Calculated properties

2H-SiC (P63mc), interstitial Ni by the study of a defect in DD-RSH-CAM (with r²SCAN's lattice and size correction) -> EC − ED (DD-RSH-CAM) 1.36 eV, DD-RSH-CAM depth of the defect's deepest level from the nearer band edge 1.36 eV